half-Heusler YNiBi (space group F-43m), -1.5% biaxial strain in the (001) plane
functional: PBE
volume: 22.2 Å³/atom